Relaxed structures from a DFT study of interstitial Cl in Al7BN8 (Cm)

They can include metastable forms and reference structures, such as a clean host or a free molecule. Learned potentials proposed many of the starting structures, and made any amorphous part.

A periodic cell (Al42B6ClN48, charge -3), relaxed in HSE06:
97
Lattice="9.7657 0 0.0055 4.8829 -9.1373 0.0027 -0.0177 0 -10.5579" pbc="T T T"
Al 5.006 -6.097 -10.527
Al 9.782 -6.133 -10.544
N 12.895 -6.148 -10.5
Al 4.906 -3.061 -10.549
Al 9.902 -3.077 -10.538
N 8.011 -3.006 -10.491
Al 9.722 -0.003 -10.536
Al 2.572 -1.526 -9.753
Al 7.437 -1.34 -9.842
Al 7.402 -7.672 -9.713
N 5.546 -7.623 -9.676
N 10.492 -1.541 -9.739
Al 12.365 -7.713 -9.582
N 10.441 -7.629 -9.639
Al 2.479 -4.652 -9.608
N 5.486 -4.553 -9.593
N 10.35 -4.621 -9.604
Al 7.366 -4.539 -9.587
N 5.557 -1.541 -9.646
N 8.436 -0.133 -8.666
Al 9.952 -1.357 -8.002
N 7.972 -7.801 -7.881
Al 4.828 -7.707 -7.939
Al 9.875 -7.632 -7.871
Al 4.996 -1.56 -7.856
N 3.088 -1.443 -7.895
Al 4.875 -4.691 -7.83
N 2.979 -4.613 -7.759
Al 9.808 -4.555 -7.819
N 12.716 -7.156 -7.692
N 7.866 -4.659 -7.694
Cl 7.764 -2.086 -7.589
Al 12.309 -8.861 -7.077
B 2.524 -0.006 -7.084
N 5.803 -9.112 -7.046
N 5.507 -6.201 -6.999
N 10.533 -6.049 -6.973
B 12.194 -5.966 -6.955
Al 2.473 -2.974 -6.96
N 10.373 -2.97 -7.029
N 5.601 -0.023 -7.015
Al 7.344 -6.311 -6.929
N 5.617 -3.238 -6.917
B 7.189 -3.549 -6.737
N 3.012 -0.044 -5.634
N 12.739 -6.037 -5.354
N 8.047 -0.03 -5.351
Al 4.878 -6.153 -5.267
N 7.832 -3.262 -5.292
Al 9.774 -3.075 -5.268
Al 0.189 -0.027 -5.3
Al 4.862 -0.035 -5.274
N 7.983 -6.23 -5.19
Al 9.852 -6.12 -5.234
Al 4.931 -3.117 -5.19
N 3.075 -3.01 -5.206
N 10.407 -7.659 -4.386
Al 12.279 -7.65 -4.418
N 5.525 -7.641 -4.358
N 5.513 -1.56 -4.394
Al 7.384 -1.55 -4.428
N 10.386 -1.571 -4.37
N 5.469 -4.66 -4.309
N 10.36 -4.573 -4.336
Al 2.478 -4.524 -4.316
Al 2.557 -1.411 -4.267
Al 7.454 -7.818 -4.247
Al 7.351 -4.765 -4.246
Al 5.007 -7.652 -2.58
Al 9.759 -7.663 -2.615
N 12.833 -7.748 -2.622
Al 4.882 -1.524 -2.616
Al 9.884 -1.534 -2.581
N 7.951 -1.436 -2.621
Al 4.936 -4.575 -2.535
Al 9.837 -4.63 -2.549
N 3.031 -4.533 -2.483
N 7.885 -7.289 -2.387
N 7.926 -4.676 -2.446
N 3.005 -1.905 -2.411
B 12.247 -9.12 -1.867
Al 2.575 -0.027 -1.907
N 5.722 -0.021 -1.808
N 10.437 -6.156 -1.714
Al 12.277 -6.185 -1.687
N 5.699 -6.075 -1.703
B 7.368 -6.045 -1.657
B 2.486 -3.156 -1.691
N 10.58 -3.119 -1.72
N 5.558 -3.038 -1.718
Al 7.399 -3.015 -1.706
N 0.701 -0.025 -1.72
N 12.747 -9.096 -0.456
N 7.9 -6.048 -0.059
N 3.029 -3.148 -0.095
N 3.196 -0.015 -0.083
Al 5.062 -0.001 -0.035

A periodic cell (Al42B6ClN48, charge +3), relaxed in HSE06 with forces of up to 0.52 eV/Å left:
97
Lattice="9.7657 0 0.0055 4.8829 -9.1373 0.0027 -0.0177 0 -10.5579" pbc="T T T"
N 3.096 -0.015 -10.554
Al 7.238 -4.623 -10.068
Al 2.575 -4.527 -9.882
Al 7.311 -1.544 -9.755
Al 7.326 -7.686 -9.666
N 5.443 -4.559 -9.717
N 10.482 -4.62 -9.727
Al 2.438 -1.504 -9.704
N 5.445 -1.549 -9.679
N 5.447 -7.662 -9.636
N 10.33 -7.598 -9.622
Al 12.205 -7.573 -9.647
N 10.323 -1.529 -9.649
Cl 8.2 -4.824 -8.095
Al 4.852 -4.546 -7.955
N 2.973 -4.341 -8.05
Al 4.83 -1.42 -7.951
Al 4.917 -7.625 -7.874
Al 9.761 -7.649 -7.874
Al 10.729 -4.661 -7.909
N 7.831 -1.583 -7.895
Al 9.818 -1.566 -7.88
N 7.85 -7.828 -7.796
N 2.963 -1.306 -7.84
N 12.773 -7.512 -7.743
N 5.617 -2.944 -7.084
B 7.037 -2.532 -7.122
B 2.41 -0.023 -7.051
Al 12.202 -9.127 -6.966
N 5.463 -6.053 -7.039
N 10.414 -3.077 -6.99
Al 2.53 -2.882 -7.004
N 0.762 -0.02 -7.032
N 5.495 -0.005 -7.011
Al 7.244 -6.367 -6.875
N 10.673 -6.245 -6.938
B 12.136 -6.539 -6.757
N 7.68 -3.278 -6.05
N 12.742 -6.187 -5.403
N 2.941 -0.039 -5.43
Al 4.867 -6.123 -5.29
N 3.093 -3.077 -5.272
Al 0.103 -0.028 -5.275
Al 4.835 -0.023 -5.295
N 7.981 -0.034 -5.262
N 7.988 -6.151 -5.239
Al 9.861 -6.151 -5.231
Al 4.953 -3.06 -5.241
Al 10.006 -3.112 -5.229
N 7.868 -3.011 -4.828
N 10.362 -7.691 -4.355
N 5.482 -7.617 -4.385
Al 2.504 -4.597 -4.371
N 5.491 -4.614 -4.383
Al 2.487 -1.56 -4.366
N 10.356 -1.567 -4.355
N 5.468 -1.518 -4.369
Al 7.359 -7.675 -4.343
Al 12.237 -7.689 -4.313
N 10.393 -4.63 -4.346
Al 7.342 -4.807 -4.181
Al 7.299 -1.311 -4.161
Al 4.948 -7.653 -2.592
Al 9.825 -7.637 -2.576
Al 4.936 -4.586 -2.584
Al 9.853 -4.617 -2.556
N 3.034 -4.473 -2.554
N 3.015 -1.66 -2.56
Al 4.919 -1.548 -2.579
Al 9.839 -1.518 -2.56
N 12.799 -7.776 -2.517
N 7.91 -7.529 -2.545
N 7.929 -4.77 -2.442
N 7.924 -1.341 -2.434
N 5.707 -6.124 -1.767
N 5.56 -3.065 -1.765
N 10.579 -3.061 -1.764
B 2.448 -3.019 -1.776
Al 7.393 -3.035 -1.758
B 12.218 -9.133 -1.678
B 7.351 -6.186 -1.738
N 10.428 -6.134 -1.725
Al 12.259 -6.128 -1.728
N 0.654 -0.011 -1.719
Al 2.485 -0.021 -1.715
N 5.698 -0.022 -1.745
N 2.991 -2.984 -0.269
N 7.858 -6.199 -0.218
N 12.719 -9.116 -0.115
Al 4.863 -3.022 -0.07
Al 9.864 -9.129 -0.007
Al 4.983 -6.153 -0.026
Al 9.771 -6.109 -0.013
N 12.904 -6.128 -0.008
N 8.008 -3.059 -0.021
Al 9.899 -3.081 0.004
Al 9.736 -0.017 -0.008

A periodic cell (Al42B6ClN48, charge -2, net moment 1 μB), relaxed in DD-RSH-CAM with forces of up to 0.13 eV/Å left:
97
Lattice="9.7657 0 0.0055 4.8829 -9.1373 0.0027 -0.0177 0 -10.5579" pbc="T T T"
Al 5.004 -6.114 -10.542
Al 9.767 -6.111 -10.546
N 12.877 -6.056 -10.5
Al 4.792 -3.05 -10.507
N 3.112 -0.052 -10.515
Al 4.99 -0.014 -10.53
Al 9.759 -0.037 -10.543
Al 2.526 -4.392 -9.847
N 5.589 -4.587 -9.729
Al 7.428 -4.571 -9.713
Al 7.373 -1.583 -9.676
N 5.522 -1.532 -9.666
N 5.446 -7.662 -9.617
Al 7.341 -7.691 -9.624
N 10.348 -7.604 -9.602
Al 12.226 -7.592 -9.604
N 10.41 -4.589 -9.646
Al 2.568 -1.613 -9.591
N 10.408 -1.534 -9.639
N 3.541 -3.177 -8.678
Al 5.052 -4.401 -7.995
Al 9.856 -4.608 -7.855
Al 4.805 -1.614 -7.934
Al 9.851 -1.538 -7.871
N 7.84 -7.663 -7.774
Al 9.736 -7.74 -7.837
Al 4.903 -7.6 -7.831
N 7.946 -4.481 -7.848
N 7.947 -1.715 -7.838
N 12.724 -7.702 -7.708
N 2.923 -1.072 -7.704
Cl 2.86 -5.131 -7.602
Al 2.522 -2.772 -7.095
N 5.624 -9.094 -6.98
B 7.281 -9.021 -6.972
N 5.466 -6.02 -7.03
Al 7.328 -6.042 -6.967
B 7.377 -3.053 -7.033
N 10.462 -3.068 -7.022
N 5.782 -3.024 -7.019
N 5.479 -0.107 -6.997
N 10.474 -6.285 -6.919
Al 7.313 -0.199 -6.939
B 12.042 -6.59 -6.748
N 7.882 -3.09 -5.531
N 7.823 -9.093 -5.359
N 3.123 -3.075 -5.355
N 12.682 -6.299 -5.296
Al 4.854 -6.127 -5.279
Al 5.021 -3.074 -5.289
Al 9.751 -3.082 -5.297
Al 4.84 -0.057 -5.273
Al 9.789 -6.168 -5.195
N 7.931 -6.083 -5.216
N 7.952 -0.112 -5.202
Al 0.059 -0.025 -5.247
Al 2.465 -4.596 -4.436
N 5.463 -4.62 -4.37
N 10.355 -4.602 -4.389
Al 2.476 -1.56 -4.428
N 10.362 -1.572 -4.385
N 5.483 -1.549 -4.355
Al 12.205 -7.792 -4.254
N 10.325 -7.706 -4.31
N 5.45 -7.619 -4.342
Al 7.331 -7.586 -4.322
Al 7.372 -4.537 -4.31
Al 7.385 -1.649 -4.29
Al 4.938 -7.662 -2.556
Al 4.949 -4.573 -2.583
Al 9.79 -4.602 -2.601
N 3.024 -4.49 -2.627
N 3.022 -1.651 -2.629
Al 4.953 -1.57 -2.578
Al 9.783 -1.539 -2.603
N 12.789 -7.757 -2.453
Al 9.803 -7.635 -2.537
N 7.895 -7.545 -2.488
N 7.89 -4.856 -2.452
N 7.889 -1.291 -2.432
B 2.441 -3.026 -1.863
Al 7.388 -3.073 -1.794
N 10.552 -3.066 -1.809
B 12.228 -9.134 -1.671
B 7.348 -6.159 -1.703
N 5.685 -6.14 -1.733
N 10.424 -6.105 -1.713
Al 12.263 -6.086 -1.704
N 5.534 -3.071 -1.703
Al 2.491 -0.068 -1.693
N 0.653 -0.044 -1.716
N 5.685 -0.01 -1.714
N 2.936 -3.007 -0.456
N 12.759 -9.122 -0.075
N 7.891 -6.166 -0.111
N 8.047 -3.061 -0.035
Al 9.916 -3.046 -0.02

A periodic cell (Al42B6ClN48, charge -3), relaxed in DD-RSH-CAM with forces of up to 0.16 eV/Å left:
97
Lattice="9.7657 0 0.0055 4.8829 -9.1373 0.0027 -0.0177 0 -10.5579" pbc="T T T"
Al 4.907 -3.061 -10.55
Al 5.006 -6.098 -10.528
Al 9.782 -6.131 -10.544
N 12.895 -6.148 -10.5
Al 9.903 -3.076 -10.538
N 8.012 -3.005 -10.493
Al 9.722 -0.003 -10.535
Al 2.569 -1.526 -9.751
Al 7.438 -1.338 -9.842
Al 7.399 -7.672 -9.711
N 5.543 -7.623 -9.676
N 10.491 -1.541 -9.738
Al 12.363 -7.713 -9.581
N 10.438 -7.629 -9.639
Al 2.48 -4.651 -9.61
N 5.486 -4.554 -9.595
N 10.352 -4.62 -9.605
Al 7.364 -4.539 -9.589
N 5.557 -1.539 -9.648
N 8.434 -0.131 -8.666
Al 9.955 -1.354 -8.003
N 7.97 -7.797 -7.879
Al 4.829 -7.707 -7.939
Al 9.873 -7.633 -7.872
Al 4.995 -1.556 -7.859
N 3.088 -1.446 -7.894
Al 4.878 -4.692 -7.83
N 2.982 -4.616 -7.761
Al 9.811 -4.556 -7.819
N 12.717 -7.162 -7.692
N 7.866 -4.659 -7.695
Cl 7.767 -2.087 -7.588
Al 12.309 -8.86 -7.079
B 2.522 -0.004 -7.079
N 5.8 -9.113 -7.045
N 5.508 -6.201 -6.998
N 10.533 -6.05 -6.973
B 12.196 -5.972 -6.958
Al 2.475 -2.978 -6.961
N 10.376 -2.971 -7.029
N 5.601 -0.021 -7.016
Al 7.344 -6.307 -6.929
N 5.618 -3.24 -6.916
B 7.191 -3.548 -6.738
N 3.013 -0.043 -5.632
N 12.741 -6.039 -5.353
N 8.044 -0.028 -5.351
Al 4.878 -6.152 -5.268
N 7.833 -3.262 -5.292
Al 9.775 -3.075 -5.269
Al 0.186 -0.027 -5.297
Al 4.863 -0.034 -5.275
N 7.983 -6.227 -5.19
Al 9.852 -6.12 -5.235
Al 4.932 -3.117 -5.191
N 3.077 -3.013 -5.207
N 10.406 -7.657 -4.387
N 5.523 -7.642 -4.358
Al 12.278 -7.649 -4.416
N 5.512 -1.56 -4.394
N 10.384 -1.571 -4.37
Al 7.382 -1.55 -4.427
N 5.471 -4.66 -4.309
N 10.362 -4.574 -4.337
Al 2.479 -4.525 -4.319
Al 2.555 -1.415 -4.27
Al 7.451 -7.813 -4.248
Al 7.352 -4.763 -4.248
Al 5.005 -7.654 -2.581
Al 9.762 -7.66 -2.614
N 12.831 -7.747 -2.62
Al 4.885 -1.526 -2.615
Al 9.882 -1.533 -2.582
N 7.949 -1.437 -2.621
Al 4.938 -4.577 -2.536
Al 9.839 -4.628 -2.549
N 3.034 -4.534 -2.486
N 7.887 -7.291 -2.388
N 7.927 -4.676 -2.45
N 3.006 -1.902 -2.412
B 12.246 -9.119 -1.858
Al 2.571 -0.026 -1.903
N 5.719 -0.02 -1.806
N 10.437 -6.153 -1.712
Al 12.276 -6.182 -1.686
N 5.697 -6.077 -1.703
B 7.37 -6.049 -1.659
B 2.488 -3.152 -1.692
N 10.579 -3.118 -1.719
N 5.559 -3.041 -1.718
Al 7.399 -3.017 -1.706
N 0.698 -0.025 -1.721
N 12.748 -9.098 -0.451
N 7.901 -6.049 -0.057
N 3.031 -3.146 -0.094
N 3.192 -0.015 -0.079
Al 5.057 0 -0.033
